With BLYP, we obtain for intermetallic Ti₂NbCo₆Al₃ (Pmm2) an electronic DOS in a window of about ±0.4 eV centered on the Fermi energy of 0.791 states/eV per atom.
With DFT-r2SCAN, we obtain for intermetallic Ru₂RhNi₂Al₅ (P4mm) an electronic DOS in a window of about ±0.4 eV centered on the Fermi energy of 0.425 states/eV per atom.
With r²SCAN+rVV10+SOC, we obtain for intermetallic Hf₆MnSn₂ (P6̄2m) an electronic DOS in a window of about ±0.4 eV centered on the Fermi energy of 0.793 states/eV per atom.
Calculations on a (010)-oriented intermetallic TiCu₂ surface (Cmcm) (6.8 Å slab) with DFT (LDA) yield an electronic DOS in a window of about ±0.4 eV centered on the Fermi energy of 0.769 states/eV per atom.
With DFT-PBEsol, we obtain for La2Sb (Pnma) (remark: doubtful: it relaxed to a cell whose proportions differ from the given one's by over 8%) an electronic DOS in a window of about ±0.4 eV centered on the Fermi energy of 1.117 states/eV per atom.
Calculations on calcium replacing lanthanum in La₆NbO₁₂ (lanthanum niobium oxide) (R3̄) (1 out of 12) with DFT-HSE06 (remark: doubtful: the run may have ended in a false, metastable or unconverged electronic or spin state) yield an electronic DOS in a window of about ±0.4 eV centered on the Fermi energy of 0.664 states/eV per atom.
Calculations on arsenic replacing silicon (site 2 of 2) in Mg₃FeAl₉Si₅ (magnesium iron aluminum silicide) (P31m) (1 out of 15) with BLYP yield an electronic DOS in a window of about ±0.4 eV centered on the Fermi energy of 0.241 states/eV per atom.
With WC, we obtain for intermetallic CrNi₂Rh (P4/mmm) an electronic DOS in a window of about ±0.4 eV centered on the Fermi energy of 1.278 states/eV per atom, a spin polarization around the Fermi energy of 50.35 % and a max. atomic spin moment ms of 1.909 μB.
With DFT-HSE06, we obtain for Sc4Rh2CoPd (R-3m) (remark: doubtful: a missing or small moment may come from starting with too little spin, or none) an electronic DOS in a window of about ±0.4 eV centered on the Fermi energy of 0.455 states/eV per atom.
Calculations on a neutral magnesium-on-zinc antisite in intermetallic Mg₇Zn (P3m1) (72-site supercell) with vdW-DF2 yield an electronic DOS in a window of about ±0.4 eV centered on the Fermi energy of 0.372 states/eV per atom.
With r²SCAN+rVV10, we obtain for Zr4Ni4LiAg (P4/m) an electronic DOS in a window of about ±0.4 eV centered on the Fermi energy of 0.686 states/eV per atom.
Calculations on intermetallic Ni₃Fe₂Pt (P1) with BEEF-vdW yield an electronic DOS in a window of about ±0.4 eV centered on the Fermi energy of 0.969 states/eV per atom, a spin polarization around the Fermi energy of -59.47 % and a max. atomic spin moment ms of 2.794 μB.
With DFT-PBEsol, we obtain for lutetium replacing lanthanum (next to 10 Mg and 3 Pd) in intermetallic Mg₄La₂PtPd (Amm2) (1 out of 6) an electronic DOS in a window of about ±0.4 eV centered on the Fermi energy of 0.566 states/eV per atom.
Calculations on Mo2Mn3Co (R-3m) with DFT-HSE06 yield an electronic DOS in a window of about ±0.4 eV centered on the Fermi energy of 0.698 states/eV per atom, an isotropic shear modulus μ (Hill approximation) of 112.6 GPa, a modulus of elasticity (Hill average) of 301.8 GPa, a C11 of 535.7 GPa, a C12 of 252.4 GPa and a C13 of 197.2 GPa.
With DFT-PBEsol, we obtain for a neutral yttrium-site vacancy (site 1 of 2) in Y₆As₅S (C2/m) (36-site supercell) an electronic DOS in a window of about ±0.4 eV centered on the Fermi energy of 0.194 states/eV per atom.
With DFT (LDA), we obtain for a neutral In interstitial in Mg7In (C2/m) (32-atom cell) an electronic DOS in a window of about ±0.4 eV centered on the Fermi energy of 0.393 states/eV per atom.
With DFT-PBEsol, we obtain for intermetallic Co₂Pt₃NiCu₂ (P1̄) an electronic DOS in a window of about ±0.4 eV centered on the Fermi energy of 0.890 states/eV per atom, a spin polarization around the Fermi energy of -51.22 % and a max. atomic spin moment ms of 1.879 μB.
Calculations on a neutral iron-site vacancy in intermetallic Ta₃Nb₄Fe (P4/mmm) (32-site supercell) with DFT-PBEsol yield an electronic DOS in a window of about ±0.4 eV centered on the Fermi energy of 1.132 states/eV per atom, a spin polarization around the Fermi energy of -0.44 % and a max. atomic spin moment ms of 1.177 μB.
Calculations on a neutral interstitial carbon atom in intermetallic Nb₅Mo₃ (P4/mmm) (32-site supercell) with DFT-PBEsol yield an electronic DOS in a window of about ±0.4 eV centered on the Fermi energy of 0.783 states/eV per atom.
Calculations on a neutral interstitial boron atom in CaLaCo₄P₄ (calcium lanthanum cobalt phosphide) (P4/mmm) (40-site supercell) with HISS yield an electronic DOS in a window of about ±0.4 eV centered on the Fermi energy of 0.246 states/eV per atom, a spin polarization around the Fermi energy of 4.57 %, a net μ_spin per cell of 20.32 μB and a max. atomic spin moment ms of 1.446 μB.
With DFT-HSE06, we obtain for intermetallic CoPtNi₃Al₃ (Pm) an electronic DOS in a window of about ±0.4 eV centered on the Fermi energy of 0.354 states/eV per atom.
Calculations on gray antimony (Sb) with r²SCAN+SOC (remark: doubtful: the k-mesh, or the interpolation on it, may be too coarse) yield an electronic DOS in a window of about ±0.4 eV centered on the Fermi energy of 0.127 states/eV per atom.
With DFT-r2SCAN, we obtain for Y₂CuGeBi (P6₃/mmc) an electronic DOS in a window of about ±0.4 eV centered on the Fermi energy of 0.226 states/eV per atom.
With optB86b-vdW, we obtain for intermetallic YPd₄Ga₈ (I4/mmm) an electronic DOS in a window of about ±0.4 eV centered on the Fermi energy of 0.337 states/eV per atom.